HSE06 gives Ir2Ni (space group P-3m1) (+1.5% biaxial strain in the (11-20) plane) a theoretical band gap Eg of 0.00 eV.